Simulation summary

C18H10Cl2 (space group P-1, No. 2); rVV10 (remark: doubtful); electron effective mass 4.19 electron masses
Ga2STe2 (space group Imm2), +0.75% biaxial strain in the (100) plane; r2SCAN (remark: doubtful); electron effective mass 0.32 electron masses